formula, space group, method, average electron velocity over the first 50 nm at 300 kV/cm [10⁷ cm/s], electron drift velocity v_d at E = 300 kV/cm [10⁷ cm/s]
rutile SnO2, "P42/mnm, No. 136", ensemble Monte Carlo (on r²SCAN's valleys corrected by HSE06), 2.78, 2.91